Computed values

compound, symmetry, case, functional, remark, result
SnHgAu₆, R3̄m, -, DFT (LDA), doubtful: it includes the strain energy of another functional's geometry, formation energy from the elements 0.01 eV/atom
Al₃InO₆, Cm, -, RPBE, -, direction-averaged hole mass mh (harmonic mean) 2.901 m_0
W₂N, P3̄1m, "+2% biaxial strain in the (0001) plane, other dimensions held", DFT-PBE, -, mean nearest-neighbor separation 2.107 angstrom; shortest W–X distance (X in the first shell) 2.093 angstrom; maximum first-shell W–neighbour separation r_max 2.156 angstrom
W₂Ta₂C₃N, Fmm2, -1.5% biaxial strain in the (001) plane, PET-MAD-S 1.6 (machine-learned potential), -, mean atomic volume 10.6 Å³/atom
Sn₇Si₅, P3m1, -2% biaxial strain in the (0001) plane, PET-OMAD-S (machine-learned potential), -, energy difference ΔE with respect to the unstrained lattice 7.069 meV/atom; average in-plane stress (σxx + σyy)/2 (tensile > 0) -2.056 GPa
AlGaAs₂, P3m1, -, GFN1-xTB (tight binding), -, mean atomic volume 22.8 Å³/atom
Ge, Ia3̄, -, GFN1-xTB (tight binding), -, density of states within about 0.2 eV of the Fermi energy 0.168 states/eV per atom
GeSi₂N₄, Cc, -1% biaxial strain in the (001) plane, DFT-PBEsol, -, mean atomic volume 10.1 Å³/atom
MgZnO2, P3m1, -, PBE+D3, -, mean atomic volume 12.2 Å³/atom
AlFeLa₂O₆, Fm3̄m, -, MACE-MPA-0 (machine-learned potential), -, shear modulus (VRH average) 97.46 GPa; Young's modulus E in the Hill approximation 243.4 GPa; stiffness matrix element C11 276.9 GPa; stiffness matrix element C12 103.8 GPa; stiffness matrix element C44 105.5 GPa; ν (Hill average) 0.249
WLiO₂, R3̄m, -, DFT-PBEsol, -, density of states within about 0.2 eV of the Fermi energy 0.214 states/eV per atom; ⟨vF⟩ 7.489 10⁵ m/s
CoRhAsBi, P3m1, -, SCAN, -, computed energy gap 0.00 eV